Q: What does r2SCAN+rVV10 give for a neutral zinc monovacancy (site 1 of 2) in Zn2SnAs3 (space group Cc, monoclinic) (36-atom cell)?
A: The density of states within about 0.4 eV of the Fermi energy is 0.248 states/eV per atom.

Task: estimate the r2SCAN result for an Ir2Co(1 0 0) slab (space group C2/m, monoclinic) (4.7 Å film).
Answer: surface energy γ 2.98 J/m^2

Task: estimate the rev-vdW-DF2 result for a TaW5Mo4(1 1 0) slab (space group P4/mmm, tetragonal) (8.9 Å film) (remark: doubtful: it includes the strain energy of another functional's geometry).
Answer: surface energy γ 3.38 J/m^2

Q: What does PBEsol give for Ca2Pt3InAl4 (space group P-4m2)?
A: The density of states within about 0.4 eV of the Fermi energy is 0.470 states/eV per atom.

Task: estimate the MACE-MPA-0 (machine-learned potential) result for FeCo4PdPt5Cu (space group Pm, monoclinic).
Answer: isotropic shear modulus μ (Hill approximation) 92.08 GPa, Young's modulus (Voigt–Reuss–Hill average) 241.3 GPa, max. Γ phonon freq. (computed cell) 228.3 1/cm, E_mix (ref. FeCo4Pt6Cu and FeCo4Pd6Cu, both Pmm2) -5.405 meV per atom, VRH Poisson's ratio 0.310 and longitudinal sound velocity vl (polycrystalline) 4.796 km s⁻¹

Task: estimate the HSE06 result for VMo4Si10 (space group I4/mmm, tetragonal).
Answer: enthalpy of formation -0.53 eV per atom

Task: estimate the HSE03 result for a (010) film of HfZr3Nb (about 14 Å thick (on the ordered crystal's own axes)).
Answer: work function 3.81 eV

Task: estimate the r2SCAN+rVV10 result for neutral tantalum on the hafnium site (next to 6 S) in Hf2TaS4Se2 (space group P3m1, trigonal) (36-atom cell, from the pure elements).
Answer: formation enthalpy 2.19 eV

Task: estimate the HSE06+D3 result for ordered Hf0.5Zr0.25Ti0.25Se2 (space group P2, monoclinic).
Answer: cell parameter a 6.282 Å, b lattice parameter 7.400 Å, c-axis lattice parameter 6.402 Å, calculated density 6.293 g/cm^3, mean nearest-neighbor separation 2.605 Å and angle between the a and c axes of the conventional cell 90.10 °

Q: What does HSE06 give for BaPbCl4 (space group P4/mmm, tetragonal)?
A: The computed electronic band gap is 4.28 eV.

Task: estimate the revTPSS result for a Rb2PdSe2(1 0 0) slab (space group Immm, orthorhombic) (7.6 Å film).
Answer: electron affinity (EA) 2.31 eV

Task: estimate the vdW-DF-C09 result for oxygen-site chlorine (site 2 of 8) in MgNb3O8 (space group Cm, monoclinic) (6.25% Cl).
Answer: density of states within about 0.4 eV of the Fermi energy 0.426 states/eV per atom

Task: estimate the PBEsol+DMFT result for arsenic-site phosphorus (site 2 of 2) in Cs2Mo3As3 (space group P-6m2, hexagonal) (1 in 12).
Answer: largest long-lived d-shell local moment in the paramagnetic state 0.148 μB and maximum equal-time d-shell moment 1.783 μB

Task: estimate the BEEF-vdW result for ordered Pb3SnTe2.5S1.5 (space group Cm, monoclinic) (remark: doubtful: it includes the strain energy of another functional's geometry).
Answer: E_mix (ref. Pb3SnS4 and Pb3SnTe4, both R-3m) 34.88 meV per atom

Q: What does r2SCAN give for a neutral N interstitial in Ti2ZnO (space group P21/m) (32-atom cell, from the pure elements)?
A: The formation enthalpy is -1.91 eV.

Q: What does LAK give for a neutral ruthenium monovacancy (13-fold site) in NbRu3Ge2 (space group P4/mmm, tetragonal) (24-atom cell)?
A: The density of states within about 0.4 eV of the Fermi energy is 0.569 states/eV per atom.

Task: estimate the PET-OMAD-S (machine-learned potential) result for Li4CuNBr2 (space group Immm, orthorhombic).
Answer: enthalpy of formation -0.99 eV per atom

Task: estimate the r2SCAN result for La2TiMn3B4 (space group C222, orthorhombic) (remark: doubtful: it includes the strain energy of another functional's geometry).
Answer: E_mix (ref. LaMn2B2 and LaTi2B2, both I4/mmm) 48.32 meV per atom

Q: What does SCAN+rVV10 give for silicon-site gallium (next to 2 Ge and 2 Si) in ordered Sn0.1Ge0.3Si0.6 (space group I-4m2, tetragonal) (1 in 30) (remark: doubtful: it includes the strain energy of another functional's geometry)?
A: The energy of substitution is 0.26 eV.

Task: estimate the HSE06 result for neutral platinum on the silver site (site 2 of 7) in PtPdAg14 (space group Amm2, orthorhombic) (32-atom cell, from the pure elements) (remark: doubtful: it includes the strain energy of another functional's geometry).
Answer: formation enthalpy -0.23 eV

Task: estimate the PET-OMat-S+D3(BJ) (machine-learned potential) result for a neutral nitrogen monovacancy (next to 2 Ga and 2 In) in ordered In0.2Ga0.8N (space group Imm2, orthorhombic) (30-atom cell, from the pure elements).
Answer: formation enthalpy 1.65 eV

Task: estimate the vdW-DF result for the (11-20) face of Hf2InC (hafnium indium carbide) (space group R3m, rhombohedral) (4.9 Å film).
Answer: computed electronic band gap 0.00 eV
In the lab, bulk Hf2InC (211 MAX phase, P63/mmc) shows a band gap of 0 eV (a metal, no gap).

Q: What does PBEsol+DMFT give for MnNi4Si6 (space group I-42m, tetragonal)?
A: The computed electronic band gap is 0.00 eV.

Q: What does r2SCAN give for a MgTaIrZn(1 1 0) slab (space group F-43m, cubic) (8.9 Å film)?
A: The work function is 4.39 eV.